Calculated properties

formula	space group	method	remark	result
hexagonal UNBr (uranium nitride bromide)	P63/mmc, No. 194	r²SCAN+rVV10	-	largest local moment 1.50 μB; spontaneous magnetization 0.00 T
L12 Ni3V	Pm-3m, No. 221	r2SCAN	-	largest local moment 1.14 μB; spontaneous magnetization 0.00 T; abs(P(E_F)) 0.0 %; E(lowest non-FM order) − E(FM) -18 meV per magnetic atom
cubic Fe5Rh3	Im-3m, No. 229	r2SCAN	-	largest local moment 3.30 μB; spontaneous magnetization 2.06 T; abs(P(E_F)) 43 %; E(lowest non-FM order) − E(FM) 124 meV per magnetic atom
cubic Ba2GdNiO6	Fm-3m, No. 225	r²SCAN+U	-	largest local moment 6.80 μB; spontaneous magnetization 0.08 T; abs(P(E_F)) 100 %; E(lowest non-FM order) − E(FM) -13 meV per magnetic atom
tetragonal Cl4CoCu2	I-42m, No. 121	r²SCAN+U	-	largest local moment 2.54 μB; spontaneous magnetization 0.00 T; E(lowest non-FM order) − E(FM) -1 meV per magnetic atom
TlMn2FeSe4	P2	r2SCAN	-	largest local moment 4.07 μB; spontaneous magnetization 0.25 T; E(lowest non-FM order) − E(FM) -471.5 meV per magnetic atom
rhombohedral Mn3TeO6 (manganese orthotellurate)	R-3, No. 148	r²SCAN+rVV10	-	largest local moment 4.10 μB; spontaneous magnetization 0.00 T; E(lowest non-FM order) − E(FM) -30 meV per magnetic atom
K2FeSiO4	I-4	r²SCAN+rVV10	the magnetic order is undecided	largest local moment 3.23 μB; spontaneous magnetization 0.40 T; E(lowest non-FM order) − E(FM) 0.0 meV per magnetic atom
Nb2Ni3Si Laves phase	-	r2SCAN	-	largest local moment 0.56 μB; spontaneous magnetization 0.46 T; abs(P(E_F)) 16 %
tetragonal O4Ti3	I41/a, No. 88	r²SCAN+U	-	largest local moment 1.24 μB; spontaneous magnetization 0.00 T; E(lowest non-FM order) − E(FM) -5 meV per magnetic atom
monoclinic Bi5Na3Ni2O18Sr2	Cm, No. 8	r²SCAN+U	the magnetic order is undecided	largest local moment 1.67 μB; spontaneous magnetization 0.10 T; abs(P(E_F)) 78 %; E(lowest non-FM order) − E(FM) 0.0 meV per magnetic atom
RbNiF4	P4/mbm	r²SCAN+U	-	largest local moment 0.89 μB; spontaneous magnetization 0.00 T; E(lowest non-FM order) − E(FM) -17 meV per magnetic atom